Compound & Space group & Case & Theory & Remark & Calculated band gap [eV] \\
\hline
(11-20)-oriented trigonal GeMn₂Rh₃ surface & P-3m1, no. 164 & 8.5 Å thick film & BEEF-vdW & - & 0.0 \\
orthorhombic Al₄Pu & Imma, no. 74 & - & r²SCAN+SOC & not the ground state & 0.0 \\
Mg₂O₃Zn & - & (001)-oriented film, approximately 13 Å thick, {100} in cubic notation, with mercury replacing the outermost zinc & HSE06 & - & 0.2 \\
(10-10)-oriented hexagonal PRhTi surface & P-62m, no. 189 & 21.5 Å thick film & HSEsol & - & 0.0 \\
(10-11)-oriented rhombohedral Cu₃Si₂ surface & R-3m, no. 166 & 4.6 Å thick film & r2SCAN & - & 0.0 \\
(110)-oriented tetragonal Cu₅Mg₄Zn surface & P4/mmm, no. 123 & 4.4 Å thick film & HSE06 & - & 0.0 \\
(100)-oriented tetragonal CSnTi₃ surface & P4/mbm, no. 127 & 5.9 Å thick film & r2SCAN & - & 0.0 \\
(11-20)-oriented rhombohedral Sb₂SrTi surface & R-3m, no. 166 & 8.2 Å thick film & HSEsol & - & 0.5 \\